First-principles data

Calculations on orthorhombic Cd₃ZnSeS₃ (space group Pmm2, No. 25) with PBE yield a mean nearest-neighbour (NN) distance of sulfur for a coordination number of 4 of 2.533 Å.
Calculations on orthorhombic CoNi₂Si₆ (001) (space group Immm, No. 71) (11.3 Å film) with PBEsol yield an average nearest-neighbor distance of 2.294 Å, a film thickness measured between the outermost atomic centers of 9.475 Å and a minimum interatomic distance of 2.250 Å.